{"formula": "Bi at the Σ13 (431)[-111] symmetric tilt grain boundary in fcc Cu", "case": "substitutional at the most open Cu site, one solute per 0.98 nm²", "xc": "r2SCAN", "remark": "this method missed its lab check", "segregation energy from a substitutional site in bulk Cu (negative if bound) [eV]": -1.47}